1. In$_{2}$(C$_{2}$O$_{4}$)(SeO$_{3}$)$_{2}$·4H$_{2}$O (No. 2): r2SCAN+rVV10 average phonon frequency of the In atoms 160 cm-1, average phonon frequency of the H atoms 1654 cm-1, average phonon frequency of the C atoms 973 cm-1, average phonon frequency of the Se atoms 262 cm-1, average phonon frequency of the O atoms 447 cm-1
2. BaAl$_{2}$SnS$_{6}$ (No. 15): r2SCAN+rVV10 average phonon frequency of the Ba atoms 94 cm-1, average phonon frequency of the Al atoms 328 cm-1, average phonon frequency of the Sn atoms 120 cm-1, average phonon frequency of the S atoms 240 cm-1
3. AgSc(SeO$_{4}$)$_{2}$ (No. 12): DFT-r2SCAN average phonon frequency of the Ag atoms 69 cm-1, average phonon frequency of the Sc atoms 272 cm-1, average phonon frequency of the Se atoms 336 cm-1, average phonon frequency of the O atoms 437 cm-1
4. HfSnO$_{4}$ (No. 65): DFT-r2SCAN average phonon frequency of the Hf atoms 159 cm-1, average phonon frequency of the Sn atoms 214 cm-1, average phonon frequency of the O atoms 456 cm-1
5. BaMnPF (No. 129): DFT-r2SCAN average phonon frequency of the Ba atoms 101 cm-1, average phonon frequency of the Mn atoms 174 cm-1, average phonon frequency of the P atoms 240 cm-1, average phonon frequency of the F atoms 236 cm-1
6. Ba$_{4}$Ir$_{6}$O$_{19}$ (No. 197): DFT-r2SCAN average phonon frequency of the Ba atoms 97 cm-1, average phonon frequency of the Ir atoms 198 cm-1, average phonon frequency of the O atoms 444 cm-1
7. CoMn3O8 (P63mc): r2SCAN+U average phonon frequency of the Co atoms 334 cm-1, average phonon frequency of the Mn atoms 339 cm-1, average phonon frequency of the O atoms 499 cm-1
8. CaZn$_{2}$TeO$_{6}$ (No. 146): DFT-r2SCAN average phonon frequency of the Ca atoms 241 cm-1, average phonon frequency of the Zn atoms 163 cm-1, average phonon frequency of the Te atoms 256 cm-1, average phonon frequency of the O atoms 444 cm-1
9. MgBeSn$_{2}$As$_{4}$ (No. 82): r2SCAN+rVV10 average phonon frequency of the Mg atoms 263 cm-1, average phonon frequency of the Be atoms 435 cm-1, average phonon frequency of the Sn atoms 136 cm-1, average phonon frequency of the As atoms 166 cm-1
10. KZn4(BO3)3 (P2/c): DFT-r2SCAN average phonon frequency of the K atoms 88 cm-1, average phonon frequency of the Zn atoms 190 cm-1, average phonon frequency of the B atoms 896 cm-1, average phonon frequency of the O atoms 498 cm-1
11. RuGa3 (P42/mnm): DFT-r2SCAN average phonon frequency of the Ru atoms 213 cm-1, average phonon frequency of the Ga atoms 156 cm-1
12. MnTi$_{2}$O$_{5}$ (No. 15): r2SCAN+U average phonon frequency of the Mn atoms 189 cm-1, average phonon frequency of the Ti atoms 309 cm-1, average phonon frequency of the O atoms 427 cm-1
13. BiCuOTe (No. 129): DFT-r2SCAN average phonon frequency of the Bi atoms 79 cm-1, average phonon frequency of the Cu atoms 98 cm-1, average phonon frequency of the O atoms 314 cm-1, average phonon frequency of the Te atoms 102 cm-1
14. NbS$_{3}$-I: r2SCAN+rVV10 average phonon frequency of the Nb atoms 223 cm-1, average phonon frequency of the S atoms 282 cm-1
15. La$_{2}$SiO$_{4}$Te (No. 57): DFT-r2SCAN average phonon frequency of the La atoms 122 cm-1, average phonon frequency of the Si atoms 570 cm-1, average phonon frequency of the O atoms 451 cm-1, average phonon frequency of the Te atoms 101 cm-1
16. aurivilliusite (Hg$_{2}$OI): r2SCAN+rVV10 average phonon frequency of the Hg atoms 78 cm-1, average phonon frequency of the O atoms 386 cm-1, average phonon frequency of the I atoms 64 cm-1
17. CuIn5Se4S4 (P-42m): r2SCAN+rVV10 average phonon frequency of the Cu atoms 103 cm-1, average phonon frequency of the In atoms 123 cm-1, average phonon frequency of the Se atoms 146 cm-1, average phonon frequency of the S atoms 245 cm-1
18. PbTaF$_{7}$ (No. 11): DFT-r2SCAN average phonon frequency of the Pb atoms 67 cm-1, average phonon frequency of the Ta atoms 196 cm-1, average phonon frequency of the F atoms 310 cm-1
19. LiCaSb (No. 62): DFT-r2SCAN average phonon frequency of the Li atoms 313 cm-1, average phonon frequency of the Ca atoms 152 cm-1, average phonon frequency of the Sb atoms 99 cm-1
20. LaPd$_{2}$Al$_{3}$ (No. 191): DFT-r2SCAN average phonon frequency of the La atoms 109 cm-1, average phonon frequency of the Pd atoms 106 cm-1, average phonon frequency of the Al atoms 243 cm-1
21. northupite (Na$_{3}$Mg(CO$_{3}$)$_{2}$Cl): DFT-r2SCAN average phonon frequency of the Na atoms 178 cm-1, average phonon frequency of the Mg atoms 327 cm-1, average phonon frequency of the C atoms 1024 cm-1, average phonon frequency of the O atoms 513 cm-1, average phonon frequency of the Cl atoms 124 cm-1
22. AgAlCl$_{5}$ (No. 15): r2SCAN+rVV10 average phonon frequency of the Ag atoms 107 cm-1, average phonon frequency of the Al atoms 355 cm-1, average phonon frequency of the Cl atoms 169 cm-1
23. Ni$_{2}$Co(PO$_{4}$)$_{2}$ (No. 4): r2SCAN+U average phonon frequency of the Ni atoms 215 cm-1, average phonon frequency of the Co atoms 201 cm-1, average phonon frequency of the P atoms 635 cm-1, average phonon frequency of the O atoms 523 cm-1
24. FeAl$_{2}$ (No. 70): DFT-r2SCAN average phonon frequency 278 cm-1, first-moment Debye temperature 533 K, maximum phonon gap 0 cm-1, phonon zero-point energy E$_{ZP}$ 51.6 meV per atom, c$_{V}$(298 K) 0.581 J/g·K